Crystal & Space group & Theory & Result \\
\hline
Bi$_2$La$_4$N$_2$Se & C2/m & r²SCAN+rVV10 & La–N nearest-neighbor distance 2.25 Å; La–Se nearest-neighbor distance 3.03 Å; distance between nearest bismuth atoms 3.11 Å \\
C$_{22}$H$_{30}$O$_6$S$_2$ & P-1 & r²SCAN+rVV10 & C–H nearest-neighbor distance 1.08 Å; distance between nearest carbon atoms 1.33 Å; C–O nearest-neighbor distance 1.34 Å; O–S nearest-neighbor distance 1.44 Å \\